Simulation summary

CoAl intermetallic (space group Pm-3m), boron trapped by the aluminum vacancy by r²SCAN+rVV10 on rescaled r²SCAN geometries (remark: not checked against measurements; run without spin, though r2SCAN would give the crystal moments) => log₁₀ c<sub>v</sub> for 50% B trapping at 100 °C (c<sub>v</sub> in vacancies per host atom) -63.9, log₁₀ c<sub>v</sub> for 50% B trapping at 400 °C (c<sub>v</sub> in vacancies per host atom) -36.0, log₁₀ c<sub>v</sub> for 50% B trapping at 800 °C (c<sub>v</sub> in vacancies per host atom) -23.2
Ti (space group P6<sub>3</sub>/mmc), B–vacancy complex by r²SCAN+rVV10 on rescaled r²SCAN geometries (remark: not checked against measurements) => log₁₀ c<sub>v</sub> for 50% B trapping at 100 °C (c<sub>v</sub> in vacancies per host atom) -17.9, log₁₀ c<sub>v</sub> for 50% B trapping at 400 °C (c<sub>v</sub> in vacancies per host atom) -10.4, log₁₀ c<sub>v</sub> for 50% B trapping at 800 °C (c<sub>v</sub> in vacancies per host atom) -7.0
rhodium silicide RhSi (space group Pnma), boron trapped by the silicon vacancy by r²SCAN (remark: not checked against measurements) => log₁₀ c<sub>v</sub> for 50% B trapping at 100 °C (c<sub>v</sub> in vacancies per host atom) -33.9, log₁₀ c<sub>v</sub> for 50% B trapping at 400 °C (c<sub>v</sub> in vacancies per host atom) -19.1, log₁₀ c<sub>v</sub> for 50% B trapping at 800 °C (c<sub>v</sub> in vacancies per host atom) -12.3
RuAl intermetallic (space group Pm-3m), boron trapped by the aluminum vacancy by RPBE on rescaled r²SCAN geometries (remark: not checked against measurements; the lone vacancy reconstructs, with one Ru atom moved from its own site to a site of Al) => log₁₀ c<sub>v</sub> for 50% B trapping at 100 °C (c<sub>v</sub> in vacancies per host atom) -32.4, log₁₀ c<sub>v</sub> for 50% B trapping at 400 °C (c<sub>v</sub> in vacancies per host atom) -18.1, log₁₀ c<sub>v</sub> for 50% B trapping at 800 °C (c<sub>v</sub> in vacancies per host atom) -11.5